OH-terminated α-cristobalite SiO₂(101) bearing 4.9 single Si–OH groups per square nanometer, Cu atom (in CHCuO2; bonded to 2 O and C, and to 2 O of the surface) of the adsorbed product of the step O-Cu(hfac)* + HCOOH → O-Cu(O2CH)* + Hhfac (earlier: Cu(hfac)2 binds at O-H and loses hfac as Hhfac), surface coverage 0.61 nm⁻²
functional: PBEsol ΔSCF on r²SCAN+rVV10 geometries
remark: its lab check passed, but had no case like this; its calibration, in a metal, may not carry over; the product may have lower forms; less sure, as electrons probably drifted into a level that the hole pulls down; about the mean of a spin-split line; less sure for a transition metal in a compound
BE(Cu 2p3/2) relative to E_vac of the surface prior to adsorption (single-line experimental calibration): 939.76 eV

a-In-Zn-O (cation ratio In:Zn = 5:1), O atom (bonded to 4 In; 3.18 Å from the defect) at an O vacancy (charge +2; the missing O was bonded to 4 In; nearest metals In at 2.2 Å, In at 2.2 Å, In at 2.4 Å, In at 2.4 Å and In at 3.0 Å)
functional: LAK on r²SCAN geometries
remark: such values missed their lab check; a learned potential made the glass
oxygen-17 quadrupolar coupling C_Q: 2.78 MHz

a-Ga-Zn-O (cation ratio Ga:Zn = 1:2), Ga atom (bonded to 4 O; 3.21 Å from the defect) at an O vacancy (charge +2; the missing O was bonded to 1 Ga and 2 Zn; nearest metals Zn at 2.0 Å, Ga at 2.0 Å, Zn at 2.2 Å, Ga at 3.2 Å and Zn at 3.2 Å)
functional: DFT-r2SCAN
remark: not checked against measurements; a learned potential made the glass; includes a lasting rearrangement of the glass; without the cell's charged background, about 0.2 eV higher per unit of positive charge; with the core hole its sign may differ
Ga 1s XPS binding energy shift (initial-state approximation) referenced to the mean of all Ga sites in the defect-free film: 0.01 eV
Ga 1s binding energy shift without final-state effects, relative to the same atom in the absence of the defect: 0.21 eV

V_O near the Al₂O₃/InAs(001) interface (In-terminated InAs), 3.2 Å into the amorphous Al2O3 from interface 2, the lower cation-terminated (001) face of InAs against Al2O3, at a site bonded to 3 Al
functional: DFT-HSE06
remark: one site in one model; one charge is only metastable; includes a wider rearrangement of the stack; a nearby site is lower; a lower state of another sort isn't counted; a lower structure may be missing; this method missed its lab check; includes rebonding
configuration coordinate displacement ΔQ for the +2/0 transition: 23.1 amu^½ Å

m-ZrO₂, Zr-site Cd, charge -1, spin 1/2, about C1 symmetry, nucleus: O with 3 Zr at 2.08 to 2.17 Å and 1 O at 2.39 Å, 2.39 Å from the atom with the most spin
functional: DFT-HSE06
remark: this charge is never the stable one
a_iso(¹⁷O): -33.6 MHz
¹⁷O dipolar hyperfine coupling T (A∥ = a_iso + 2T): -30.9 MHz
¹⁷O quadrupolar coupling constant CQ: -2.57 MHz
quadrupolar asymmetry parameter ηQ: 0.40
spin-up minus spin-down electron count in the atom's Voronoi cell: 0.185 electrons
spin-up minus spin-down s occupation in the atom's PAW sphere: 0.005 electrons

In-O bond-breaking reaction in aqueous etching of In silicate by the F⁻ ion (cluster model In(OH)₂(H₂O)-OSi(OH)₃), with 3 extra explicit water molecules and 1 M etchant, route where the new group first attaches to the metal
functional: LC-ωPBE-D3(BJ)/SMD//B3LYP-D4
remark: this method missed its lab check; the change with temperature is unreliable; the metal has fewer neighbors than in many solids, so may react far more easily than its film; the metal may hold too few waters; ωB97M-V's barriers on metals are below measured ones; forms with a further bridge, which can be much lower, were left out
per-bond log10 TST rate (rate in s⁻¹) for 1 M etchant at T = 80 °C: 8.8

amorphous In-Ga oxide (In:Ga = 3:1), In atom (bonded to 6 O and 1 H; to 6 O without the defect; 2.32 Å from the defect) at interstitial H (charge -1; as H on metal; nearest metals In at 1.8 Å, In at 2.3 Å, Ga at 2.4 Å, Ga at 2.6 Å and Ga at 2.9 Å)
functional: HSE06 on r²SCAN geometries
remark: such values missed their lab check, which had only other elements; a learned potential made the glass; it may ionize in a larger cell; usually not the lowest form at this charge
indium-115 quadrupolar coupling C_Q: 261 MHz

one incorporated water molecule, molecular or as an OH pair, in amorphous Ga-Zn-O with atomic ratio Ga:Zn = 5:1, averaged over sites neighbouring voids
functional: DFT-HSE06
remark: a learned potential made the glass; not checked against measurements, and a related check on crystals missed
relative energy of the two-OH form (intact molecule taken as zero): -0.01 eV

a-InGaZnO (In:Ga:Zn = 3:2:1), Ga atom (bonded to 4 O and 1 H; to 4 O without the defect; 1.97 Å from the defect) at interstitial H (charge -1; as H on metal; nearest metals In at 1.8 Å, Ga at 2.0 Å, Zn at 2.0 Å, Ga at 2.8 Å and Ga at 3.1 Å)
functional: DFT-r2SCAN
remark: such values missed their lab check; a learned potential made the glass; usually not the lowest form at this charge
⁷¹Ga NMR quadrupolar coupling parameter C_Q: 14.6 MHz
ηQ: 0.32

bare (110) face of NiAl, surface Ni atom (bonded to 6 Al and 4 Ni, and to Nb of the adsorbate; 0.2 Å below the adsorbate-free surface's top heavy atom) beside intact adsorbed NbCl5, surface coverage 1.08 nm⁻²
functional: r²SCAN on r²SCAN+rVV10 geometries
Bader atomic charge q(Ni) in the electronic ground state: -2.14 e
QTAIM charge of Ni in the presence of the core hole, including the hole's charge: -1.44 e

alpha-CaF₂, Ca-site Rh
functional: DD-RSH-CAM
remark: less sure for a partly filled d or f shell; a charge may not be stable; an unsure finite-size correction; the host's gap may be too wide
trap level Et − Ev (-5/-4): 13.22 eV
trap depth Ec − Et (-5/-4): 0.12 eV

cuprite Cu₂O, O-site Cl complexed with interstitial H, charge 0, C1 symmetry, atom: the defect's H, with 3 Cu as neighbours
functional: DFT-r2SCAN
remark: the structure may be metastable in r2SCAN; may depend on the cell's size and k-points
on-site force constant along the stiffest axis (all other atoms fixed): 8.90 eV/Å²
intermediate principal value of the onsite force-constant tensor Φii (all other atoms clamped): 6.95 eV/Å²
minimum principal value of the onsite force-constant tensor Φii (all other atoms clamped): 3.19 eV/Å²
H − D isotopic difference in harmonic zero-point vibrational energy (ZPVE): 69 meV